| formula | symmetry | case | method | net spin moment [μB/atom] |
|---|---|---|---|---|
| Fe1 Mn1 Ti2 | #225 | - | BEEF-vdW | 0.1 |
| V2Ni3 | Cmcm | (001) surface, 8.2 Å film | r2SCAN meta-GGA | 0.5 |
| Ag1 Ni1 Pt2 (11$\bar{2}$0) surface | #166 | 8.2 Å film | HSE06 hybrid DFT | 0.5 |
| I6 Rb2 Ru1 (111) surface | #225 | 12.7 Å film | r²SCAN+rVV10 | 0.2 |